- gas-phase conversion of ScBr$_3$ to ScBr$_2$Cl via protonolysis by HCl with release of HBr: collision-limit rate theory on PW6B95-D3(BJ)//ωB97X-D3(BJ) (remark: the same calculation in ωB97M-V missed its lab check on rates; no saddle was found, and the real rate may be far lower) upper bound on log10(k$_∞$/cm³ molecule⁻¹ s⁻¹) at 100 °C -9.6, upper bound on log10(k$_∞$/cm³ molecule⁻¹ s⁻¹) at 200 °C -9.5, upper bound on log10(k$_∞$/cm³ molecule⁻¹ s⁻¹) at 300 °C -9.5, upper bound on log10(k$_∞$/cm³ molecule⁻¹ s⁻¹) at 400 °C -9.4
- an extra Mo atom in organosilicate glass (SiCOH) with CH2 as a quarter of its bridges, charge 0, mean over cells' lowest sites: PBEsol on r2SCAN geometries (remark: not checked against measurements; the glass is a bond-switching model; this method may prefer other sites) formation energy in the Mo-rich limit (bulk Mo reference) 5.34 eV, solution energy with a gas-phase Mo atom as reference -1.78 eV